Calculated properties

| formula | space group | system | theory | result |
|---|---|---|---|---|
| Ca2 Ni1 O6 Sb1 | Fm-3m, no. 225 | - | PET-OMAD-S (machine-learned potential) | Poisson's ratio (Hill) 0.328; aggregate compressional wave velocity V_P 6.908 km s⁻¹; polycrystalline transverse sound velocity 3.496 km s⁻¹; Θ_D (elastic) 517.8 K |
| Ni1 Rh1 Sr1 | Imma, no. 74 | on the lattice of CaRhNi | HISS | density of states within about 0.2 eV of the Fermi energy 0.416 states/eV per atom |
| SiGe | Pmna | - | PBEsol | mean atomic volume 21.3 Å3/atom |
| Ag1 Zr3 | I4/mmm, no. 139 | on the lattice of MgZr3 | HSE06 | softest optical mode frequency at q = 0 (negative if unstable) 69.00 cm^-1 |
| cubic Na3Sb | - | +0.75% biaxial strain in the (001) plane | r2SCAN | E_strain -0.005 meV per atom; average in-plane stress (tensile positive) 0.065 GPa |
| Ca6 S1 Se5 | C2/m, no. 12 | - | evGW@r2SCAN | calculated bandgap 4.38 eV |
| Al2 Ge1 Se1 | I-42d, no. 122 | +3% biaxial strain in the (001) plane | PBEsol | calculated bandgap 1.08 eV |
| Hf1 Pt1 Re1 Se6 | P3m1, no. 156 | - | PBEsol | net magnetic moment μ 0.10 μ_B/atom |